DFT results

Within HSEsol, the (100) CaTaNO2 surface (space group I4/mcm, no. 140) (8.1 Å thick film) is found to have an ionization energy of 5.86 eV.
Within HSE12, a 2D sheet of AsP<sub>3</sub> (space group Pm) (3 ML) (remark: doubtful) is found to have an ionization energy of 5.49 eV.
Within optB86b-vdW, a sheet of SnZnTe2 (space group P63mc) (3 layers) (remark: doubtful) is found to have an ionization energy of 5.71 eV.
Mg<sub>2</sub>CdZnSe<sub>4</sub> (100) (space group I-42m) (14.8 Å thick) was studied in r2SCAN, where its ionization energy equals 6.22 eV.
SrScSb (100) (space group P4/nmm) (6.8 Å thick) was studied in MGGAC, where its ionization energy equals 3.45 eV.
A 2D sheet of Hf<sub>2</sub>S<sub>3</sub>Te (space group Pm) (1 monolayer) was studied in HISS+SOC (remark: doubtful: this k-mesh is coarse for a metal), where its ionization energy equals 5.54 eV.
RbMgSb (100) (space group P4/nmm) (17.0 Å thick) was studied in r2SCAN, where its ionization energy equals 3.54 eV.
Within r²SCAN+rVV10, the (100) surface of KNa2CrO4 (space group I-42m) (14.4 Å film) is found to have an ionization energy of 3.91 eV.
Within LDA, Tl<sub>2</sub>CO<sub>3</sub> (001) (space group C2/m) (19.2 Å thick) is found to have an ionization energy of 5.77 eV.
A sheet of TeAsI (space group P21/m) (1 layer) was studied in rMS-RPBEl, where its ionization energy equals 5.36 eV.
Pb<sub>4</sub>SnS<sub>5</sub> (100) (space group I4/m) (4.6 Å thick) was studied in HSE06, where its ionization energy equals 4.66 eV.
A 2D sheet of HgSe (space group Pnma) (3 ML) was studied in LDA, where its ionization energy equals 5.29 eV. Measurements on HgSe (F-43m) find an ionisation energy of 5.8 eV (photoelectric threshold).
The (11-20) surface of LiCaGaF6 (space group P312) (7.6 Å film) was studied in PBEsol, where its ionization energy equals 8.50 eV.
K<sub>2</sub>MgGeS<sub>4</sub> (100) (space group C2) (10.6 Å thick) was studied in WC, where its ionization energy equals 5.43 eV.
Within LDA, BaCu<sub>2</sub>Sb<sub>2</sub>Se<sub>6</sub> (010) (space group P-1) (6.8 Å thick) is found to have an ionization energy of 5.23 eV.
InGa<sub>2</sub>AlO<sub>6</sub> (001) (space group C2/c) (10.4 Å thick) was studied in LDA, where its ionization energy equals 6.96 eV.